Simulation summary

Formula; Method; Second-order elastic constant C44 [GPa]; Poisson's ratio (Hill); Empirical Vickers hardness estimate [GPa]; Longitudinal acoustic velocity (polycrystalline average) [km/s]; Transverse sound velocity vt of the polycrystalline aggregate [km/s]; θD from the mean sound velocity [K]; observed
2H-silicon carbide; MACE-MPA-0 (machine-learned potential); 128.2; 0.202; 24.41; 11.76; 7.182; 1074; "SiC (3C, F-43m): Debye temperature = 1200 K (300 K); SiC (phase not stated): Knoop hardness = 2480 kgf/mm² (nominal value), longitudinal speed of sound = 12.2 km/s (ceramic, average over several tests, plate impact tests), transverse speed of sound = 7600 m/s (ceramic, 1.8% porosity); SiC (α, P63mc): Poisson's ratio = 0.14"